Calculated properties

When a Mg_{Ge} center in quartz-type germanium dioxide (charge +1, spin 3/2, about C2 symmetry, nucleus: Ge with 4 O at 1.73 to 1.75 Å, 4.03 Å from the atom with the most spin, mean of 2 alike) is calculated with r2SCAN on HSE06 geometries (remark: a lower, rearranged state exists; the ground state is unsure), the CQ(⁷³Ge) is 10.5 MHz and the spin-up minus spin-down electron count in the atom's Voronoi cell is -0.007 electrons.